{"compound": "(100) Bi1 In1 S2 surface", "space_group": "P21/m, monoclinic", "system": "12.5 Å slab", "method": "SG4", "remark": "doubtful", "workfunction [eV]": 4.39}
{"compound": "Au6Ag2Zn3", "space_group": "C2/m", "system": "(100) surface, 9.2 Å film", "method": "r²SCAN+D4+SOC", "workfunction [eV]": 4.60}
{"compound": "(110) Au1 Cu1 surface", "space_group": "Pm-3m, cubic", "system": "8.6 Å slab", "method": "DFT-LDA", "workfunction [eV]": 5.32}
{"compound": "(11-20) Al2 In1 surface", "space_group": "P-3m1, trigonal", "system": "6.0 Å slab", "method": "DFT (PBEsol)", "workfunction [eV]": 4.18}
{"compound": "(010) As3 Bi1 Pd4 surface", "space_group": "Imm2, orthorhombic", "system": "12.0 Å slab", "method": "BEEF-vdW", "workfunction [eV]": 5.19}
{"compound": "CoRhAs2", "space_group": "P21/m", "system": "(010) surface, 3.5 Å film", "method": "r²SCAN+rVV10", "workfunction [eV]": 5.09}
{"compound": "Ag1 Br1 Cl1", "space_group": "P21/m, monoclinic", "system": "two-dimensional (2D) nanosheet, number of layers: 2", "method": "rVV10", "workfunction [eV]": 6.67}
{"compound": "(101) Ba2 Zn1 surface", "space_group": "I4/mcm, tetragonal", "system": "11.0 Å slab", "method": "DFT-LDA", "workfunction [eV]": 0.98}